Calculated properties

inverse spinel zinc orthostannate (Imma) by Kwant, on bands from HSE06 with spin-orbit coupling (remark: or more) => zero-bias specific tunnel resistance 5 log₁₀ of Ω cm²
Mg<sub>2</sub>TaN<sub>3</sub> (magnesium tantalum nitride) (Cmc2<sub>1</sub>) by Kwant, on bands from HSE06 with spin-orbit coupling (remark: or more, for an indirect gap, without phonons) => zero-bias specific tunnel resistance 5 log₁₀ of Ω cm²
chalcopyrite magnesium silicon phosphide by Kwant, on bands from HSE06 with spin-orbit coupling => zero-bias specific tunnel resistance 4.3 log₁₀ of Ω cm², J<sub>tunnel</sub> at 0.3 V reverse bias -3.22 log₁₀ of A/cm²
AlSiP (P3m1), donors: 5, acceptors: 5, bias: 0.3 by Kwant, on bands from HSE06 with spin-orbit coupling (remark: or more, for an indirect gap, without phonons) => zero-bias specific tunnel resistance 5 log₁₀ of Ω cm²
calcium orthostannate (Pbam) by Kwant, on bands from HSE06 with spin-orbit coupling (remark: or more, for an indirect gap, without phonons) => zero-bias specific tunnel resistance 5 log₁₀ of Ω cm²
Mg<sub>2</sub>SnSiN<sub>4</sub> (I-4) by Kwant, on bands from HSE06 with spin-orbit coupling (remark: or more, for an indirect gap, without phonons) => zero-bias specific tunnel resistance 5 log₁₀ of Ω cm²
rock-salt magnesium sulfide by Kwant, on bands from HSE06 with spin-orbit coupling (remark: or more, for an indirect gap, without phonons) => zero-bias specific tunnel resistance 5 log₁₀ of Ω cm²
β-gallium telluride, donors: 10, acceptors: 10, bias: 0.8 by Kwant, on bands from HSE06 with spin-orbit coupling (remark: or more, for an indirect gap, without phonons) => zero-bias specific tunnel resistance 5 log₁₀ of Ω cm²
delafossite CuInO2 (R-3m) by Kwant, on bands from HSE06 with spin-orbit coupling (remark: or more, for an indirect gap, without phonons) => zero-bias specific tunnel resistance 5 log₁₀ of Ω cm²
ilmenite sodium bismuthate by Kwant, on bands from HSE06 with spin-orbit coupling (remark: or more, for an indirect gap, without phonons) => zero-bias specific tunnel resistance 5 log₁₀ of Ω cm²